Calculated properties

r2SCAN, from the optical spectrum gives NiGe2 (nickel digermanide) in No. 64 a plasma frequency of the conduction electrons of 5.27 eV.
r2SCAN+rVV10 predicts that Cd1 Li2 Se2 in No. 156 has a cell volume per atom of 21.0 A^3/atom.
r2SCAN+rVV10 predicts that Na2MgSnS4 in P2/m has a calculated Kane energy EP of the lowest direct interband transition of 0.54 eV and a calculated energy of the absorption threshold above the fundamental gap of 0.54 eV.
r2SCAN+rVV10 gives Cd1 P2 S6 Zn1 in No. 5 a magnetization M of 0.00 μB/atom.
r2SCAN meta-GGA gives Ag1 Cl5 Cs2 Ge1 in No. 8 an electron density-of-states effective mass of 0.61 mₑ, an electron effective mass in the lightest direction of 0.38 mₑ, a m*e along the heaviest axis of 4.16 mₑ, an energy of the next band above the CBM at the same k-point, relative to the CBM of 0.82 eV, a m*_DOS,h of 0.52 mₑ and a hole effective mass in the lightest direction of 0.24 mₑ.
rev-vdW-DF2 predicts that Cl2 In1 N1 O2 in No. 44 has a mass per unit volume of 3.22 g/cm³.
r2SCAN+rVV10 with independent particles and HSE06's gap, at 589 nm gives Ag1 Cs1 O2 in No. 63 a Δn at 589 nm (for hν < direct Eg) of 0.703 and a real part of the refractive index at 589 nm (provided the direct gap exceeds the photon energy) of 2.09.
r2SCAN meta-GGA predicts that H3 Li1 O5 Se1 in No. 9 has a highest longitudinal piezoelectric stress constant of 0.25 C/m², a max. clamped-film piezoelectric constant e31,f of 0.28 C/m² and a (e31,f²/ε)_max of 1.5 GPa.
evGW0 from r2SCAN gives As1 K1 Zn1 in No. 187 an evGW0 direct band gap of 1.46 eV.
phonons alone in PBEsol, at 300 K predicts that B1 C1 Pa1 in No. 63 has an electron mean free path at 300 K of 12.7 nm.
r2SCAN+rVV10 predicts that Cs1 Te2 Tl1 in No. 119 has a frequency of the lowest-lying optical mode of 39 cm⁻¹ and an ω_max(Γ) with LO–TO splitting of 149 cm⁻¹.
r2SCAN+rVV10 gives Na3 O8 Rb1 S2 in No. 164 a mass per unit volume of 3.11 g/cm³, an energy above the convex hull of competing phases of 26 meV/atom and a crystal binding energy relative to isolated atoms of 4.37 eV/atom.
r2SCAN+rVV10 gives Ba2 Sb3 Zn2 in No. 139 a hyperbolic bandwidth of 0.69 eV, a metric chroma (C*) of 4, a lightness in CIE L*a*b* colour space of 69, an a* of 0.00, a CIE 1976 colour parameter b* of -4 and a minimum principal-axis plasma energy ħω_p,min of 0.69 eV.
r2SCAN+rVV10 gives Ba2H3I in P-3m1 a mass per unit volume of 4.82 g/cm³, an energy above the convex hull of competing phases of -12 meV/atom and a crystal binding energy relative to isolated atoms of 3.23 eV/atom.
r2SCAN meta-GGA gives Br1 Dy1 S1 in No. 59 an ion-clamped dielectric constant of 4.28.
r2SCAN+rVV10 predicts that Zr2CBr2 in P-3m1 has a majority-minus-minority spin polarisation of the current of 0.0 %, an rms electron velocity at the Fermi level of 4.08 10⁵ m/s, a ρ0λ of 55.2 10⁻¹⁶ Ω m², a ρλ along the best axis of 37.6 10⁻¹⁶ Ω m², a largest principal plasma frequency of 2.67 eV and an in-plane averaged ωp of 2.67 eV.